Calculated properties

With r2SCAN-D4//ωB97X-D3(BJ), we obtain for the gas-phase ion-pair formation e⁻ + Ta(OH)3 → Ta(OH)2⁺ + OH⁻ + e⁻ (remark: not checked against measurements; a ground state's spin is unsure) a thermochemical reaction threshold ΔE(0 K) of 10.40 eV.